DFT results

* low-density non-crystalline InGaZnO4 (mass density 4.75 g/cm³), O atom (bonded to 1 In, 1 Ga and 1 Zn; 3.94 Å from the defect) at an O vacancy holding one H (charge +1; as H on metal; the missing O was bonded to 1 In, 2 Ga and 1 Zn; nearest metals Ga at 1.9 Å, Ga at 2.2 Å, In at 2.3 Å, Zn at 2.5 Å and Ga at 3.0 Å): r²SCAN (remark: such values missed their lab check; a learned potential made the glass) quadrupole coupling C_Q of ¹⁷O 6.31 MHz, field-gradient asymmetry η 0.27
* In-Ga-Zn oxide (amorphous, 2:1:1 metal atomic ratio), O atom (bonded to 2 In, 1 Ga and 1 Zn; 2.74 Å from the defect) at interstitial H (charge -1; as H on metal; nearest metals In at 1.8 Å, Zn at 1.9 Å, Zn at 1.9 Å, Zn at 2.3 Å and Ga at 3.2 Å): r²SCAN (remark: such values missed their lab check; a learned potential made the glass; usually not the lowest form at this charge) quadrupole coupling C_Q of ¹⁷O -2.25 MHz, field-gradient asymmetry η 0.79
* In-Ga-Zn oxide (amorphous, 4:2:3 metal atomic ratio), O atom (bonded to 2 In and 1 Ga at 1.88 to 2.22 Å), quenched structure 5, no defects: HSE06 on r²SCAN geometries (remark: such values missed their lab check; a learned potential made the glass) quadrupole coupling C_Q of ¹⁷O 5.45 MHz
* In-Ga-Zn oxide (amorphous, 1:3:2 metal atomic ratio), O atom (bonded to 2 In and 1 Ga; 3.03 Å from the defect) at an O vacancy (charge 0; the missing O was bonded to 2 In, 1 Ga and 1 Zn; nearest metals In at 1.4 Å, Ga at 1.6 Å, In at 2.5 Å, Zn at 2.6 Å and Ga at 3.7 Å): LAK on r²SCAN geometries (remark: such values missed their lab check; a learned potential made the glass) quadrupole coupling C_Q of ¹⁷O 4.08 MHz
* a-In-Ga-O (cation ratio In:Ga = 2:1), O atom (bonded to 4 In; 3.88 Å from the defect) at interstitial H (charge -1; as a hydroxyl; nearest metals In at 2.5 Å, Ga at 2.5 Å, In at 2.6 Å, In at 2.6 Å and In at 2.9 Å): LAK on r²SCAN geometries (remark: such values missed their lab check; a learned potential made the glass; it may ionize in a larger cell; metals trap two of the electrons, and in HSE06 such forms are almost never as stable as charge +1; includes a lasting rearrangement of the glass) quadrupole coupling C_Q of ¹⁷O -2.26 MHz
* In-Ga-Zn oxide (amorphous, 3:1:2 metal atomic ratio), O atom (bonded to 3 In and 1 Zn at 2.04 to 2.41 Å), quenched structure 4, no defects: LAK on r²SCAN geometries (remark: such values missed their lab check; a learned potential made the glass) quadrupole coupling C_Q of ¹⁷O 3.06 MHz
* amorphous Ga-Zn oxide (Ga:Zn = 1:2), O atom (bonded to 2 Ga and 2 Zn; to 1 Ga and 2 Zn without the defect; 3.59 Å from the defect) at an O vacancy (charge +2; the missing O was bonded to 4 Zn; nearest metals Zn at 2.1 Å, Zn at 2.4 Å, Zn at 2.5 Å, Zn at 2.9 Å and Ga at 3.0 Å): LAK on r²SCAN geometries (remark: such values missed their lab check; a learned potential made the glass; includes a lasting rearrangement of the glass) quadrupole coupling C_Q of ¹⁷O 2.69 MHz
* In-Ga-Zn oxide (amorphous, 10:1:1 metal atomic ratio), O atom (bonded to 3 In at 1.99 to 2.16 Å), quenched structure 4, no defects: HSE06 on r²SCAN geometries (remark: such values missed their lab check; a learned potential made the glass; the sign means little, as η is near 1) quadrupole coupling C_Q of ¹⁷O 4.58 MHz
* amorphous Ga-Zn oxide (Ga:Zn = 1:1), O atom (bonded to 1 Ga and 2 Zn at 1.85 to 2.04 Å), defect-free, quenched sample 2: r²SCAN with semicore states (remark: such values missed their lab check; a learned potential made the glass) quadrupole coupling C_Q of ¹⁷O 4.25 MHz
* a-In-Ga-O (cation ratio In:Ga = 3:1), O atom (bonded to 3 In; 2.77 Å from the defect) at an O vacancy holding one H (charge +1; as H on metal; the missing O was bonded to 1 In and 2 Ga; nearest metals Ga at 1.8 Å, Ga at 2.2 Å, In at 2.3 Å, In at 3.2 Å and Ga at 3.2 Å): LAK on r²SCAN geometries (remark: such values missed their lab check; a learned potential made the glass) quadrupole coupling C_Q of ¹⁷O 5.51 MHz
* In-Ga-Zn oxide (amorphous, 1:4:1 metal atomic ratio), O atom (bonded to 1 In and 3 Ga; to 1 In and 2 Ga without the defect; 2.48 Å from the defect) at an O vacancy holding one H (charge -1; as H on metal; the missing O was bonded to 3 Ga; nearest metals Ga at 1.5 Å, Ga at 1.6 Å, Ga at 2.1 Å, Ga at 2.7 Å and Ga at 3.4 Å): r²SCAN (remark: such values missed their lab check; a learned potential made the glass; metals trap two of the electrons, and in HSE06 such forms are almost never as stable as charge +1) quadrupole coupling C_Q of ¹⁷O 3.25 MHz, field-gradient asymmetry η 0.68
* In-Ga-Zn oxide (amorphous, 3:2:1 metal atomic ratio), O atom (bonded to 3 In and 1 Ga at 1.92 to 2.18 Å), quenched structure 1, no defects: r²SCAN with semicore states (remark: such values missed their lab check; a learned potential made the glass) quadrupole coupling C_Q of ¹⁷O 2.18 MHz
* amorphous In-Ga-Zn oxide (In:Ga:Zn = 5:1:6), O atom (bonded to 3 In and 1 Zn; 3.23 Å from the defect) at interstitial H (charge -1; as a hydroxyl; nearest metals In at 2.6 Å, In at 2.7 Å, In at 2.7 Å, Zn at 2.8 Å and Ga at 2.9 Å): r²SCAN (remark: such values missed their lab check; a learned potential made the glass; metals trap two of the electrons, and in HSE06 such forms are almost never as stable as charge +1; includes a lasting rearrangement of the glass) quadrupole coupling C_Q of ¹⁷O -2.52 MHz, field-gradient asymmetry η 0.39
* a-Ga-Zn-O (cation ratio Ga:Zn = 1:5), O atom (bonded to 4 Zn; 3.87 Å from the defect) at an O vacancy holding two H (charge +2; as one H on metal and a hydroxyl; the missing O was bonded to 2 Ga and 1 Zn; nearest metals Ga at 1.4 Å, Zn at 1.9 Å, Ga at 2.3 Å, Zn at 3.6 Å and Zn at 3.6 Å): r²SCAN (remark: such values missed their lab check; a learned potential made the glass; includes a lasting rearrangement of the glass) quadrupole coupling C_Q of ¹⁷O 3.40 MHz, field-gradient asymmetry η 0.29
* a-In-Zn-O (cation ratio In:Zn = 1:5), O atom (bonded to 4 Zn; 3.52 Å from the defect) at interstitial H (charge -1; as a hydroxyl; nearest metals Zn at 2.4 Å, Zn at 2.4 Å, Zn at 2.6 Å, Zn at 2.8 Å and Zn at 2.9 Å): r²SCAN (remark: such values missed their lab check; a learned potential made the glass; it may ionize in a larger cell; metals trap two of the electrons, and in HSE06 such forms are almost never as stable as charge +1; includes a lasting rearrangement of the glass) quadrupole coupling C_Q of ¹⁷O 0.81 MHz, field-gradient asymmetry η 0.75
* In-Ga-Zn oxide (amorphous, 5:1:3 metal atomic ratio), O atom (bonded to 4 In at 2.11 to 2.58 Å), quenched structure 3, no defects: r²SCAN with semicore states (remark: such values missed their lab check; a learned potential made the glass; the sign means little, as η is near 1) quadrupole coupling C_Q of ¹⁷O 0.83 MHz
* In-Ga-Zn oxide (amorphous, 3:1:1 metal atomic ratio), O atom (bonded to 3 In and 1 Zn at 2.04 to 2.28 Å), quenched structure 4, no defects: r²SCAN with semicore states (remark: such values missed their lab check; a learned potential made the glass) quadrupole coupling C_Q of ¹⁷O 2.59 MHz
* a-Ga-Zn-O (cation ratio Ga:Zn = 2:1), O atom (bonded to 2 Ga and 1 Zn; 3.40 Å from the defect) at an O vacancy holding two H (charge 0; as two H on metals; the missing O was bonded to 3 Ga; nearest metals Ga at 1.9 Å, Ga at 2.0 Å, Ga at 2.4 Å, Ga at 3.3 Å and Ga at 3.4 Å): HSE06 on r²SCAN geometries (remark: such values missed their lab check; a learned potential made the glass) quadrupole coupling C_Q of ¹⁷O 6.57 MHz
* non-crystalline Ga2O3, O atom (bonded to 3 Ga; 3.13 Å from the defect) at an O vacancy (charge 0; the missing O was bonded to 4 Ga; nearest metals Ga at 1.5 Å, Ga at 1.8 Å, Ga at 2.3 Å, Ga at 2.3 Å and Ga at 3.4 Å): HSE06 on r²SCAN geometries (remark: such values missed their lab check; a learned potential made the glass) quadrupole coupling C_Q of ¹⁷O 5.11 MHz
* In-Ga-Zn oxide (amorphous, 2:1:3 metal atomic ratio), O atom (bonded to 3 In and 1 Zn; 3.04 Å from the defect) at an O vacancy (charge +2; the missing O was bonded to 1 In and 2 Zn; nearest metals Zn at 2.2 Å, Zn at 2.3 Å, In at 2.4 Å, Zn at 3.1 Å and In at 3.1 Å): r²SCAN (remark: such values missed their lab check; a learned potential made the glass) quadrupole coupling C_Q of ¹⁷O 2.30 MHz, field-gradient asymmetry η 0.33
* In-Ga-Zn oxide (amorphous, 4:1:1 metal atomic ratio), O atom (bonded to 2 In and 1 Ga; 2.89 Å from the defect) at an O vacancy holding two H (charge 0; as two H on metals; the missing O was bonded to 2 In, 1 Ga and 1 Zn; nearest metals Ga at 2.0 Å, In at 2.4 Å, Zn at 2.4 Å, In at 2.5 Å and In at 3.2 Å): r²SCAN (remark: such values missed their lab check; a learned potential made the glass) quadrupole coupling C_Q of ¹⁷O 4.94 MHz, field-gradient asymmetry η 0.32
* a-In-Ga-O (cation ratio In:Ga = 1:1), O atom (bonded to 1 In and 2 Ga at 1.81 to 2.12 Å) (the higher in coupling of 2 such), quenched structure 4, no defects: r²SCAN with semicore states (remark: such values missed their lab check; a learned potential made the glass) quadrupole coupling C_Q of ¹⁷O 6.49 MHz
* amorphous In-Ga-Zn oxide (In:Ga:Zn = 2:1:2), O atom (bonded to 3 In and 1 Ga; 2.85 Å from the defect) at an O vacancy (charge 0; the missing O was bonded to 2 In, 1 Ga and 1 Zn; nearest metals Zn at 1.5 Å, In at 1.9 Å, Ga at 2.5 Å, In at 2.6 Å and Zn at 3.1 Å): r²SCAN (remark: such values missed their lab check; a learned potential made the glass) quadrupole coupling C_Q of ¹⁷O -1.68 MHz, field-gradient asymmetry η 0.65
* In-Ga-Zn oxide (amorphous, 2:2:1 metal atomic ratio), O atom (bonded to 2 In, 1 Ga and 1 Zn at 1.86 to 2.33 Å), quenched structure 2, no defects: LAK on r²SCAN geometries (remark: such values missed their lab check; a learned potential made the glass) quadrupole coupling C_Q of ¹⁷O -2.64 MHz
* a-In-Zn-O (cation ratio In:Zn = 5:1), O atom (bonded to 4 In at 2.14 to 2.32 Å), quenched structure 1, no defects: LAK on r²SCAN geometries (remark: such values missed their lab check; a learned potential made the glass) quadrupole coupling C_Q of ¹⁷O -1.74 MHz
* a-In-Zn-O (cation ratio In:Zn = 1:3), O atom (bonded to 4 Zn; 3.01 Å from the defect) at interstitial H (charge +1; as a hydroxyl; nearest metals Zn at 2.5 Å, Zn at 2.5 Å, Zn at 2.6 Å, Zn at 2.6 Å and Zn at 2.6 Å): r²SCAN (remark: such values missed their lab check; a learned potential made the glass; includes a lasting rearrangement of the glass) quadrupole coupling C_Q of ¹⁷O -3.22 MHz, field-gradient asymmetry η 0.24
* In-Ga-Zn oxide (amorphous, 1:1:2 metal atomic ratio), O atom (bonded to 2 In and 1 Zn; 2.87 Å from the defect) at interstitial H (charge -1; as a hydroxyl; nearest metals Ga at 2.5 Å, In at 2.7 Å, Ga at 2.8 Å, In at 3.0 Å and Zn at 3.1 Å): LAK on r²SCAN geometries (remark: such values missed their lab check; a learned potential made the glass; the structure isn't a minimum in HSE06; metals trap two of the electrons, and in HSE06 such forms are almost never as stable as charge +1; includes a lasting rearrangement of the glass) quadrupole coupling C_Q of ¹⁷O 5.26 MHz
* In-Ga-Zn oxide (amorphous, 1:2:1 metal atomic ratio), O atom (bonded to 2 In and 1 Zn; 3.15 Å from the defect) at an O vacancy (charge +2; the missing O was bonded to 3 Ga; nearest metals Ga at 2.5 Å, Ga at 2.6 Å, Ga at 2.8 Å, Zn at 3.5 Å and Ga at 3.6 Å): r²SCAN (remark: such values missed their lab check; a learned potential made the glass; includes a lasting rearrangement of the glass) quadrupole coupling C_Q of ¹⁷O 5.27 MHz, field-gradient asymmetry η 0.46
* In-Ga-Zn oxide (amorphous, 1:3:6 metal atomic ratio), O atom (bonded to 1 Ga and 3 Zn; 2.89 Å from the defect) at an O vacancy (charge 0; the missing O was bonded to 1 Ga and 3 Zn; nearest metals Zn at 2.1 Å, Zn at 2.1 Å, Zn at 2.5 Å, Ga at 2.6 Å and Ga at 3.1 Å): LAK on r²SCAN geometries (remark: such values missed their lab check; a learned potential made the glass) quadrupole coupling C_Q of ¹⁷O 3.51 MHz